C24H32FeN2O10 in P-1 by r2SCAN+rVV10 => me* at 9° from b 2.3 m0, electron m* at 11° relative to [101] 4.0 m0, me* (27° from a*) 7.7 m0
CaMg2In2 in I4/mmm by r2SCAN meta-GGA => real part ε1 of the complex permittivity for 633 nm light -13, imaginary part of the dielectric constant at a wavelength of 633 nm 17
LaPt2SnSb in P4/nmm by r2SCAN meta-GGA => mean atoms-in-molecules (AIM) basin volume for La 22.8 Å3, mean atoms-in-molecules (AIM) basin volume for Pt 24.7 Å3, mean atoms-in-molecules (AIM) basin volume for Sn 20.2 Å3, mean atoms-in-molecules (AIM) basin volume for Sb 21.2 Å3
PaN in Fm-3m by r2SCAN meta-GGA => unscreened plasma frequency 4.52 eV, rms Fermi velocity ⟨v_F²⟩^(1/2) 4.61 ×10⁵ m/s, figure of merit ρ0λ 11.7 ×10⁻¹⁶ Ω m²
CaScPt2Zn2 in P-3m1 by r2SCAN meta-GGA => electronic DOS at the Fermi energy 0.67 per eV per atom
Y4Bi3Se in Cmmm by r2SCAN+rVV10 => partial DOS of Y 4d states at EF per eV and Y atom 0.43, partial DOS of Bi 6s states at EF per eV and Bi atom 0.002, partial DOS of Bi 6p states at EF per eV and Bi atom 0.076, partial DOS of Se 4p states at EF per eV and Se atom 0.046
UNiGa in P-62m by r2SCAN meta-GGA => highest spin moment in any atom-centred sphere 1.95 μB
Na2LiTaSe4 in P-42m by r2SCAN+rVV10 => energy separation ΔE to the next valence band 0.00 eV